Calculated properties

rhombohedral BaTiO3 in R3m, interstitial Zn / HSE (remark: a lower state may be missing; the host's gap is unsure; this method missed its lab check) / (2+/+) thermodynamic transition level above the valence band edge: 3.44 eV / (2+/+) thermodynamic transition level below the conduction band edge: 0.72 eV
4H-silicon carbide in P63mc, hexagonal, N_C-N_C associate, in its lowest form at each charge / DD-r²SCAN (remark: the pair may not be bound; its two charges lie on unlike sites or axes; not checked against measurements) / (+/0) thermodynamic transition level above the valence band edge: 2.79 eV / pressure coefficient of the (+1/0) charge transition level with respect to the valence band edge: 24 meV/GPa / pressure coefficient of the (+1/0) transition level relative to the conduction band, as depth below the CBM: -21 meV/GPa
HfZrO4 (HZO) in Pc, monoclinic, Al_Zr-Y_Hf associate, an ordered alloy, in its lowest form at each charge / r²SCAN (remark: its two charges lie on unlike sites or axes; not checked against measurements) / (0/2-) thermodynamic transition level above the valence band edge: 0.62 eV / pressure coefficient of the (0/-2) charge transition level with respect to the valence band edge: -4 meV/GPa / pressure coefficient of the (0/-2) transition level relative to the conduction band, as depth below the CBM: 17 meV/GPa
bixbyite In2O3 in Ia-3, Se on O's site, net spin 1 μB at charge +5 and 0 μB at charge +4 / r²SCAN (remark: it has rearranged away from the named sites; one charge is never the lowest (negative U); an unsure charge correction; one charge would lose its carrier to a band; the host itself traps this carrier about as well; this method missed its lab check) / (5+/4+) thermodynamic transition level above the valence band edge: -0.52 eV / (5+/4+) thermodynamic transition level below the conduction band edge: 2.18 eV
magnesium aluminum oxide spinel in Fd-3m, cubic, Ta_i defect / HSE (remark: a lower state may be missing; spin-orbit coupling matters here, and is left out; less sure for a partly filled d or f shell; a charge may not be stable; the host's gap may be too narrow; this method missed its lab check) / (-/2-) thermodynamic transition level above the valence band edge: 7.16 eV / (-/2-) thermodynamic transition level below the conduction band edge: 0.03 eV
antimonselite (antimony triselenide), Te_Se defect, on the 4c site with 3 Sb neighbours at a mean 2.87 Å / DD-RSH-CAM (remark: a charge may not be stable) / (2+/0) thermodynamic transition level above the valence band edge: 0.26 eV / (2+/0) thermodynamic transition level below the conduction band edge: 1.11 eV
α-tellurium dioxide, Se_O defect / r²SCAN with HSE06 band edges (remark: the host's gap may be too narrow; the carriers probably lie mostly on the host's atoms) / (0/2-) thermodynamic transition level above the valence band edge: 3.27 eV / (0/2-) thermodynamic transition level below the conduction band edge: 0.89 eV
rhombohedral yttrium oxyfluoride in R-3m, rhombohedral, Cr_Y defect / G0W0@r²SCAN + r²SCAN relaxation energies (remark: less sure for a partly filled d or f shell; the carriers may be the host's own; a charge may not be stable; the host's gap may be too narrow; not converged with the cell's size; not checked against measurements) / (3+/2+) thermodynamic transition level above the valence band edge: 1.10 eV
wurtzite GaN in P63mc, Sc on Ga's site next to a vacancy of N, in its lowest form at each charge / DD-r²SCAN (remark: the spin is unsure; not checked against measurements) / (0/-) thermodynamic transition level above the valence band edge: 3.32 eV / pressure coefficient of the (0/-1) charge transition level with respect to the valence band edge: 7 meV/GPa / pressure coefficient of the (0/-1) transition level relative to the conduction band, as depth below the CBM: 31 meV/GPa
α-aluminum oxide, C_i defect, in its lowest form at each charge / r²SCAN (remark: a doubtful state; not checked against measurements) / (0/-) thermodynamic transition level above the valence band edge: 4.06 eV / pressure coefficient of the (0/-1) charge transition level with respect to the valence band edge: 6 meV/GPa / pressure coefficient of the (0/-1) transition level relative to the conduction band, as depth below the CBM: 44 meV/GPa
HfO2 (hafnia) in Pca21, orthorhombic, C_O-N_O associate, in its lowest form at each charge / DD-r²SCAN (remark: not checked against measurements) / (+/0) thermodynamic transition level above the valence band edge: 3.85 eV / pressure coefficient of the (+1/0) charge transition level with respect to the valence band edge: -11 meV/GPa / pressure coefficient of the (+1/0) transition level relative to the conduction band, as depth below the CBM: 23 meV/GPa
InP (indium(III) phosphide), As_In defect, net spin 1 μB at charge +1 and 0 μB at charge 0 / HSE / (+/0) thermodynamic transition level above the valence band edge: 0.91 eV / (+/0) thermodynamic transition level below the conduction band edge: 0.44 eV